First-principles data

formula  space group  case  method  remark  result  experimental value
B1 gallium nitride(001) surface  -  d_slab = 12.8 Å  HSE06  -  ionization potential 5.3 eV  GaN (P63mc): ionisation energy 7.5 eV (p-type; sum of electron affinity and band gap)
LiSnSb  #36  -  PBE  -  calculated band gap 0.0 eV  -
Hf2TeSe3  P-3m1  -  rev-vdW-DF2  -  formation energy -1.2 eV per atom  -
3R-molybdenum disulfide  -  atomically thin sheet, thickness of 3 layers  PET-MAD-S 1.6+D3(BJ) (machine-learned potential)  -  cleavage energy 0.5 J/m²  -
AgAl  #187  v(Ag)^0, 36-atom supercell at +0.8% (0001) epitaxial strain  LDA  doubtful  density of states within about 0.4 eV of the Fermi level 0.249 states/eV per atom  -
ZrOS  P213  (001) surface, 5.7 Å film  PBEsol  -  mean distance to the nearest neighbour 2.111 Å; distance between the film's outermost nuclei 4.303 Å; shortest distance between two atoms 1.902 Å  -
rock-salt YN  Fm-3m  (001) surface, 12.1 Å film  HSE06@PBE  -  ionization potential 3.9 eV  -
YGaAl4N6  #8  N(i)^0, supercell size: 36 atoms, reference: pure elements  PBEsol  -  formation energy 3.0 eV  -
Ta2W2Ge3Si5  #6  Al(Si) (site 4 of 5), 20% Al substitution  rSCAN  -  density of states within about 0.4 eV of the Fermi level 0.277 states/eV per atom  -
hafnium titanate  #18  -  PBE  -  lattice constant a 4.732 Å; lattice constant b 5.114 Å; lattice constant c 5.677 Å  -
HfSSe  #8  atomically thin sheet, 1 layer thick  r2SCAN+D3(BJ)  doubtful  hole mass (harmonic mean over directions) 0.227 m_e  -
NaYBi(100) surface  #139  d_slab = 6.7 Å  PBE  -  work function 3.2 eV  -